Simulation summary

The etch step HCl(g) → Cl (on 1 Sn) + H (on 1 O) (HCl splitting its H-Cl bond, starting over Sn and O) on pristine rutile SnO$_{2}$(110) (1.29 nm² cell) was studied in RPBE//r2SCAN+rVV10 (remark: not checked against measurements; sensitive to the slab's thickness), where its reaction energy (from the separated reactants to the product) equals -1.53 eV.
aniline adsorbed on a free monolayer of MoS2 (coverage 0.72 per nm², intact) was studied in RPA+rSE@PBEsol//r2SCAN+rVV10 (remark: not checked against measurements), where its adsorption energy (negative if bound) equals -0.64 eV.
Na$_{\mathrm{i}}$ in FeSi-type ruthenium monosilicide (No. 198) (in the growth that favours it most, with chemical potentials relative to the elements of 0 eV for Na) was studied in r2SCAN with HSE06 band edges (remark: an unsure finite-size correction; a lower state may be missing; not checked against measurements), where its formation energy with Fermi level at valence band top (charge +1) equals 6.50 eV.
Within RPBE-D3//r2SCAN+rVV10, Ti(OMe)4 adsorbed on hydroxylated monoclinic ZrO2(-111), with 4.5 bridging OH per nm² (coverage 0.75 per nm², intact) (remark: not checked against measurements; counts from the monomer, though the vapour can be largely dimers; a bond of the surface opens) is found to have an adsorption energy (negative if bound) of -2.74 eV.